First-principles data

[r2SCAN+rVV10] clean InAs(110) with adsorbed SiCl4, adsorbed without dissociation, 0.64/nm² (remark: this method missed its lab check; at best metastable, as a reacted form is lower in r2SCAN+rVV10): adsorption energy (negative if bound) = -0.49 eV